Calculated properties

[r²SCAN] ordered In0.125Ga0.875N (#6), C substituting for N (C_N) (site 7 of 8), sublattice concentration 1/16: computed largest eigenvalue gap in the neighborhood of the Fermi level = 1.595 eV, computed occupied-unoccupied gap = 0.000 eV
[r²SCAN+D3(BJ)] Sr2MgIn2 (#127): heat of formation = -0.39 eV per atom
[r²SCAN+SOC] TiNb4Ge3 (#140) (remark: doubtful: it includes the strain energy of another functional's geometry): heat of formation = -0.59 eV per atom
[r²SCAN] ordered Cs0.5Li0.5I (#71) (remark: doubtful): directionally averaged hole effective mass (harmonic mean) = 1.017 mₑ
[GGA-PBEsol] (111) Y6In2C surface (#225), film 16.8 angstroms in thickness: density of states within about 0.2 eV of the Fermi energy = 0.753 states/eV per atom
[PBEsol+SOC] BaPt2Al2 (P4/nmm), (100) surface, 4.4 Å film (remark: doubtful: it includes the strain energy of another functional's geometry): surface energy σ = 0.93 J/m^2
[r²SCAN] Pb2CdSe2Te (Immm), (010) surface, 12.1 Å film: surface energy σ = 0.16 J/m^2
[GAM] (100) LiBaGaP2 surface (#12), film 10.8 angstroms in thickness: ionization potential (IP) = 3.29 eV
[r²SCAN] ordered AgCl0.75Br0.25 (#121), S substituting for Cl (S_Cl) (site 2 of 2), sublattice concentration 1/12: a = 5.836 angstrom, cell length c = 12.75 angstrom, average nearest-neighbor distance at the 4-coordinate dopant site = 2.387 angstrom, per-atom volume change ΔV/V0 = -1.906 %
[r²SCAN] CdTaNbO6 (Cm): vt (polycrystal) = 2.776 km s⁻¹, Debye temperature derived from elastic moduli = 389.0 K
[SG4] SrAu2Zn2 (#67): density of states within about 0.4 eV of the Fermi energy = 0.430 states/eV per atom
[rMS-RPBEl] Ti2GaSi3 (Amm2), (010) surface, 3.6 Å film (remark: doubtful: it includes the strain energy of another functional's geometry): surface energy σ = 1.97 J/m^2
[HSEsol+SOC] CaLa2Zn (Immm): computed electronic band gap = 0.00 eV
[HSE] (001) Ta5Mo2 surface (#12), film 14.3 angstroms in thickness: density of states within about 0.2 eV of the Fermi energy = 0.638 states/eV per atom
[GGA-PBEsol] ordered YTe0.5Se0.5 (#99), neutral Se monovacancy (V_Se), 32-atom cell, chemical potentials of the pure elements: formation enthalpy = 4.01 eV
[optB88-vdW] Zr2In9 (#164), Ta substituting for Zr (Ta_Zr), sublattice concentration 1/6 (remark: doubtful: it includes the strain energy of another functional's geometry): substitution energy = 1.94 eV
[r²SCAN] (001) Hf2TiNi2 surface (#71), film 4.2 angstroms in thickness: surface energy σ = 2.39 J/m^2
[PBEsol+DMFT] MnPd2Au (#123), Mg substituting for Mn (Mg_Mn), x_Mg = 12.5%: long-time d-shell moment in the paramagnet (maximum over sites) = 4.089 μ_B, maximum equal-time d-shell moment = 4.168 μ_B
[LDA] (100) Ag2Sn3Se8 surface (#12), film 12.5 angstroms in thickness: work function φ = 5.87 eV
[r²SCAN+SOC] Ni5InTe (#123), neutral H interstitial (H_i), supercell size: 28 atoms: density of states within about 0.4 eV of the Fermi energy = 0.594 states/eV per atom
[LDA] discandium carbide (Sc2C) (#166), neutral interstitial Sc (Sc_i), in the scandium-rich limit, using a cell of 36 atoms (remark: doubtful: it includes the strain energy of another functional's geometry): formation enthalpy = 2.54 eV
[r²SCAN] Pt4In (Imma), (001) surface, 13.9 Å film: mean NN distance = 2.695 angstrom, distance between the top and bottom atomic planes of the slab = 12.25 angstrom, shortest nearest-neighbor distance = 2.637 angstrom
[r²SCAN] La2TeH4 (#166), P substituting for Te (P_Te), x_P = 25%: cell spin magnetic moment = 1 μ_B
[GGA-PBEsol] (111) MoCr surface (#227), film 13.8 angstroms in thickness: work function φ = 4.31 eV